(114) Bi3PbIn4 surface in I4/mcm, #140 by r²SCAN+rVV10 => work function 4.2 eV
AlTi2Nb26S48 in P-31m, (0001) surface by r²SCAN => work function 4.4 eV
(011) NiTe3 surface in Pnnm, #58, spin-unpolarized by r²SCAN+rVV10 => work function 4.9 eV
(100) W10Ta5Rb4N20 surface in Pmm2, #25 by r²SCAN+rVV10 => work function 2.1 eV
(201) CuBaGe surface in P213, #198 by r²SCAN+rVV10 => work function 3.1 eV
(10-10) MnHfAs2 surface in P-3m1, #164 by r²SCAN => work function 5.0 eV
(201) Ni5Si4 surface in P21/m, #11, spin-unpolarized by r²SCAN => work function 5.0 eV
(001) Nb2S surface in Cmcm, #63 by r²SCAN+D4 => work function 5.2 eV
(101) Nb3Ta2Te4 surface in C2/m, #12 by r²SCAN => work function 4.0 eV
(101) layered perovskite MoSr2O4 surface in I4/mmm, #139 by r²SCAN => work function 2.6 eV
YZrRe3Ir in P63mc, (11-20) surface by r²SCAN => work function 4.0 eV
YPtAl in Pnma, (112) surface by r²SCAN => work function 3.8 eV
(001) PtIr2MgGe2 surface in Pnma, #62 by r²SCAN => work function 4.1 eV
MoZn12 in Im-3, (100) surface by r²SCAN => work function 4.4 eV
(20-21) TcTiGe surface in P-62m, #189 by r²SCAN => work function 4.3 eV
Ti2Ir in I4/mmm, (102) surface by r²SCAN => work function 3.9 eV